First-principles data

| formula | space group | case | experiment | functional | E_form [eV/atom] |
|---|---|---|---|---|---|
| LiAg3Te2 | P21 | - | - | r²SCAN+rVV10 | -0.33 |
| ZnMgTeSe | Cc | - | - | HSEsol | -0.94 |
| B2H6 | Cmce | - | - | r²SCAN+D4 | -0.03 |
| MgBe4TeSe4 | I-4 | - | - | HSEsol | -0.92 |
| FeCuF4 | P21/c | - | - | r²SCAN+U | -2.16 |
| ordered Cs0.5Li0.5Cl | P-4m2 | - | - | r²SCAN+rVV10 | -2.21 |
| PuH3 | I4/mmm | - | PuH3 (phase not stated): formation enthalpy = -33 kcal/mol (298 K) | r2SCAN | -0.55 |
| La3CsO5 | R3m | - | - | r2SCAN | -3.25 |
| AlCd2HgNa4 | P-4m2 | no spin | - | r2SCAN | -0.09 |
| double perovskite MgBa2TeO6 | - | - | - | HSEsol | -2.45 |
| V2H | I-42d | - | - | r2SCAN | -0.17 |
| Hf3Os2Pt7 | P4/mmm | - | - | r2SCAN | -0.92 |